Simulation summary

With LAK, we obtain for a neutral C interstitial defect (C_i) in Mg6In2Ga [P-62m] (27-atom cell) (remark: doubtful) a density of states within about 0.4 eV of the Fermi level of 0.330 states/eV per atom.
Calculations on neutral antisite Se on the S sublattice (SeS) (site 2 of 2) in a sheet of Sb2SSeTe (20-atom cell) with HSE06 yield an electron affinity of 4.47 eV.
Calculations on a neutral Sn self-interstitial (Sn_i) in Ti6GaSn2 [P31m] (27-atom cell) with HSE12s yield a density of states within about 0.4 eV of the Fermi level of 0.619 states/eV per atom.
With HSEsol, we obtain for Ca2Zn4Ga3Al [C222] a density of states within about 0.4 eV of the Fermi level of 0.287 states/eV per atom.
Calculations on CaAuSb [P6_3mc] with r2SCAN (remark: without LO-TO splitting) yield a highest zone-center phonon frequency of 212 cm-1.
With r2SCAN, we obtain for Sc8BiSbTe6 [Fmm2] a density of 5.796 g/cm³, a mean distance to the nearest neighbour of 2.942 Å, a lattice constant a of 8.416 Å, a lattice constant b of 13.61 Å, a lattice constant c of 14.57 Å and a mean distance from Sb to its 6 nearest neighbours of 2.914 Å.
With HSE06, we obtain for the (010) face of Ni3Te2Se4 [C2/m] (3.7 Å film) (remark: doubtful: it includes the strain energy of another functional's geometry) a surface energy of 0.40 J/m2.
With mBEEF, we obtain for substitutional F on the O site (FO) in OsOCl2 [Immm] (1 in 9) (remark: doubtful: it includes the strain energy of another functional's geometry) a substitution energy of 0.05 eV.
With r2SCAN, we obtain for the (110) surface of ScNi2Zn [P4/mmm] (4.4 Å film) a surface energy of 1.34 J/m2.
Calculations on a neutral missing In atom (VIn) (site 7 of 7) in In7PAs4Sb2 [R3m] (42-atom cell) with r2SCAN (remark: doubtful: the moment doesn't fit the electron count, so bands are partly filled on this k-mesh) yield a calculated gap between filled and empty levels of 0.000 eV.
Calculations on Zn2SeO3 [Pn-3m] with PBEsol yield a formation energy of -0.01 eV/atom.
Calculations on substitutional Sn on the Ir site (SnIr) in Ca5Ir3O12 [P-62m] (1 in 6) with PET-OMAD-S (machine-learned potential) yield a substitution energy of -2.31 eV.
Calculations on substitutional In on the Au site (InAu) in BaAuGe [P6_3/mmc] (1 in 8) with HSE06 yield a density of states within about 0.4 eV of the Fermi level of 0.510 states/eV per atom.
With PBEsol, we obtain for the (110) face of Mg5Rh4Pd [P4/mmm] (6.6 Å film) a surface energy of 1.71 J/m2.
With HISS, we obtain for the (100) face of Cu3InSe4 [I-42m] (14.0 Å film) a calculated band gap of 0.00 eV.
With r2SCAN, we obtain for Bi substituting for Si in Pd13Si2 [P-1] (1 in 4) a substitution energy of 1.59 eV.
With LDA, we obtain for Tl4ZrSe4 [C2/m] a calculated smallest direct gap of 0.776 eV.
Calculations on the (0001) face of La2Y3 [R-3m] (14.5 Å film) with HSE06 (remark: doubtful: it includes the strain energy of another functional's geometry) yield a surface energy of 1.06 J/m2.
Calculations on the (100) face of CeRh2Ge2 [I4/mmm] (4.1 Å film) with LDA yield a density of states within about 0.2 eV of the Fermi level of 2.085 states/eV per atom.
With r2SCAN, we obtain for the (110) face of SnPtGe [F-43m] (11.0 Å film) (remark: doubtful) a density of states within about 0.2 eV of the Fermi level of 0.374 states/eV per atom.
With PBEsol, we obtain for substitutional S on the Sn site (SSn) in antiperovskite Sr3SnO (1 in 8) (remark: doubtful: the moment doesn't fit the electron count, so bands are partly filled on this k-mesh) a net spin moment of the cell of 0.544 μB and a largest spin moment on one atom of 0.016 μB.
With PBEsol, we obtain for substitutional Co on the Ag site (CoAg) in Ag4SSe [P4mm] (1 in 16) a net spin moment of the cell of 2 μB and a largest spin moment on one atom of 1.659 μB.
Calculations on Na3WO3F3 [R3] with r2SCAN yield a formation energy of -2.73 eV/atom.
Calculations on a sheet of InNbO3 [R-3] (1 layer) with rVV10 yield an ionization energy of 5.70 eV.
Calculations on Cd substituting for Mg (site 2 of 2) in Mg4NiZn [Fmmm] (1 in 16) with optB88-vdW yield a density of states within about 0.4 eV of the Fermi level of 0.407 states/eV per atom.
Calculations on V3Ir5 [Amm2] with optB88-vdW yield a density of states within about 0.4 eV of the Fermi level of 0.872 states/eV per atom.
With vdW-DF2, we obtain for a sheet of YFBr2 [Immm] (4 layers) a calculated smallest direct gap of 3.687 eV.
With r2SCAN+D3(BJ)-ATM, we obtain for a neutral Cu-on-S antisite in Cu2ZnGeS2Se2 [Fmm2] (40-atom cell) a net spin moment of the cell of 1 μB and a largest spin moment on one atom of 0.131 μB.
With MS0, we obtain for the (100) face of Ta2Pd [Fmmm] (12.7 Å film) a density of states within about 0.2 eV of the Fermi level of 0.872 states/eV per atom.
Calculations on the (100) face of Mg2Sn5 [P4/mbm] (10.4 Å film) with EV93 yield a work function of 3.54 eV.
With HISS, we obtain for Ba3Al4 [Immm] a calculated band gap of 0.00 eV.
With SevenNet-l3i5 (machine-learned potential), we obtain for Mg2Cr2Fe4B7C [Fmmm] (close pair) an interaction energy of the pair (negative for attraction) of 0.344 eV.